Simulation summary

r2SCAN-L gives a C-for-P substitution (C_P) (next to 6 Ti) in As2 Hf1 P2 Ti3 (P3m1, no. 156) (1 out of 8) an electronic density of states near the Fermi level (within about 0.4 eV) of 0.427 states/eV per atom.

GGA-PBEsol predicts that C18 Mo17 Sr1 (R3m, no. 160) has an electronic density of states near the Fermi level (within about 0.4 eV) of 0.390 states/eV per atom.

LAK predicts that a Sn-for-Al substitution (Sn_Al) (site 2 of 4) in Al4 Cu3 Ti7 (P4mm, no. 99) (doped with 25% tin) has an electronic density of states near the Fermi level (within about 0.4 eV) of 0.922 states/eV per atom.

HSE12s gives the neutral H interstitial (Hᵢ) in C1 Ru2 Y1 Zn2 (P4/mmm, no. 123) (periodic cell with 24 atoms) an electronic density of states near the Fermi level (within about 0.4 eV) of 0.327 states/eV per atom.

HSE predicts that a neutral vacancy on the Si sublattice (V_Si) in Si2 Y3 (P4/mbm, no. 127) (periodic cell with 30 atoms) has an electronic density of states near the Fermi level (within about 0.4 eV) of 0.652 states/eV per atom.

r2SCAN+SOC predicts that Mg1 Sr4 Zn3 (Pmm2, no. 25) has an electronic density of states near the Fermi level (within about 0.4 eV) of 0.846 states/eV per atom.

r²SCAN predicts that Al1 Cu2 Ti3 (P4/mmm, no. 123) has an electronic density of states near the Fermi level (within about 0.4 eV) of 0.999 states/eV per atom.

r2SCAN+SOC predicts that a Zn-for-Ga substitution (Zn_Ga) in Au1 Ga1 Ni2 (P4/mmm, no. 123) (1 out of 8) (remark: doubtful: the average over energy may be far from the value at the Fermi level itself, and can even change the other way) has an electronic density of states near the Fermi level (within about 0.4 eV) of 0.696 states/eV per atom.

GGA-PBEsol predicts that C3 Ge5 Pb4 Si4 (Imm2, no. 44) has an electronic density of states near the Fermi level (within about 0.4 eV) of 0.316 states/eV per atom.

r²SCAN predicts that Ag5 Al1 (P4/mmm, no. 123) has an electronic density of states near the Fermi level (within about 0.4 eV) of 0.270 states/eV per atom.

optB88-vdW predicts that Ca2 Pd1 Rh1 Sn4 (Amm2, no. 38) has an electronic density of states near the Fermi level (within about 0.4 eV) of 0.396 states/eV per atom.

r²SCAN predicts that an Ag-for-Cu substitution (Ag_Cu) (site 3 of 3) in Cu9 Hf2 Sc1 (C2/m, no. 12) (1 out of 27) has an electronic density of states near the Fermi level (within about 0.4 eV) of 0.758 states/eV per atom.

LDA predicts that a Cu-for-Ni substitution (Cu_Ni) in Ge2 Ni1 Zr2 (C2/m, no. 12) (1 out of 6) has an electronic density of states near the Fermi level (within about 0.4 eV) of 0.532 states/eV per atom.

r2SCAN+rVV10 gives Ni3 Ru1 V4 Zr4 (Amm2, no. 38) an electronic density of states near the Fermi level (within about 0.4 eV) of 1.044 states/eV per atom.

GGA-PBEsol predicts that Y substituting for Hf in HfZrAsP (P-3m1) (1 in 8) has an electronic density of states near the Fermi level (within about 0.4 eV) of 0.280 states/eV per atom.

optPBE-vdW gives Ge1 Si1 Sn2 (Pm, no. 6) an electronic density of states near the Fermi level (within about 0.4 eV) of 0.088 states/eV per atom.

r²SCAN predicts that an Al-for-Ga substitution (Al_Ga) (next to 1 Fe and 10 Ga) in Fe1 Ga12 Mn1 (Amm2, no. 38) (1 out of 24) (remark: doubtful: the cells may differ in a second way, such as a distortion that only some of them made, so their differences needn't come from the stated change) has an electronic density of states near the Fermi level (within about 0.4 eV) of 0.309 states/eV per atom.

LDA gives Au1 Cu3 (Pmmm, no. 47) an electronic density of states near the Fermi level (within about 0.4 eV) of 0.265 states/eV per atom.

HSE predicts that Ag substituting for Pd (site 1 of 7) in Pd14ZnAs (Amm2) (1 in 28) has an electronic density of states near the Fermi level (within about 0.4 eV) of 0.666 states/eV per atom.

GGA-PBEsol predicts that a neutral vacancy on the Mg sublattice (V_Mg) in Hf3 Mg3 Zr1 (P6₃/m, no. 176) (periodic cell with 28 atoms) has an electronic density of states near the Fermi level (within about 0.4 eV) of 0.904 states/eV per atom.

HSE predicts that a Pd-for-Ru substitution (Pd_Ru) in Ir1 Ru1 Si2 Y1 (I4̄m2, no. 119) (doped with 20% palladium) has an electronic density of states near the Fermi level (within about 0.4 eV) of 0.258 states/eV per atom.

OFR2 gives a N-for-C substitution (N_C) (3-fold site) in C3 Cr2 Y2 (C2/m, no. 12) (1 out of 12) an electronic density of states near the Fermi level (within about 0.4 eV) of 0.613 states/eV per atom.

GGA-PBEsol gives a neutral vacancy on the Au sublattice (V_Au) (site 1 of 4) in Au1 In1 Sn1 (Cm, no. 8) (periodic cell with 36 atoms) an electronic density of states near the Fermi level (within about 0.4 eV) of 0.401 states/eV per atom.

r²SCAN gives Au1 Cu5 Y8 Zn2 (I4/mmm, no. 139) an electronic density of states near the Fermi level (within about 0.4 eV) of 0.646 states/eV per atom and an energy relative to the composition-weighted average of Y₄Au₃Zn and Y₄Cu₃Zn in their P4/mmm forms of 0.893 meV atom⁻¹.

HSE predicts that a Cd-for-Ga substitution (Cd_Ga) in Ga1 P1 Pt5 (P4/mmm, no. 123) (1 out of 4) has an electronic density of states near the Fermi level (within about 0.4 eV) of 0.158 states/eV per atom.

r2SCAN+SOC gives the neutral Sn self-interstitial (Snᵢ) in Si5 Sn1 (Cmc2₁, no. 36) (periodic cell with 36 atoms) an electronic density of states near the Fermi level (within about 0.4 eV) of 0.169 states/eV per atom.

SG4 predicts that β-Pt₂Si has an electronic density of states near the Fermi level (within about 0.4 eV) of 0.217 states/eV per atom.

GGA-PBEsol gives Cr1 Mn1 O6 Ti1 (P312, no. 149) (remark: not the ground state) an electronic density of states near the Fermi level (within about 0.4 eV) of 0.360 states/eV per atom, a spin polarization near the Fermi level of 84.87 %, a largest atomic spin magnetic moment of 2.633 μB and an energy relative to the composition-weighted average of TiMn₂O₆ and TiCr₂O₆ in their P3̄1m forms of 15.73 meV atom⁻¹.

GGA-PBEsol gives B2 Cr1 Nb1 (Pm, no. 6) an electronic density of states near the Fermi level (within about 0.4 eV) of 0.534 states/eV per atom.

r²SCAN gives a Cl-for-Cu substitution (Cl_Cu) in rhombohedral LaCuO₃ (1 out of 8) an electronic density of states near the Fermi level (within about 0.4 eV) of 0.168 states/eV per atom.

HSE gives a Li-for-Ir substitution (Li_Ir) in Al3 Ir1 (P6₃/mmc, no. 194) (doped with 12.5% lithium) an electronic density of states near the Fermi level (within about 0.4 eV) of 0.201 states/eV per atom.

HSEsol gives a neutral Ga-on-In antisite (next to 4 P) in In3GaP2Sb2 (R3m) (32-atom cell) an electronic density of states near the Fermi level (within about 0.4 eV) of 0.029 states/eV per atom.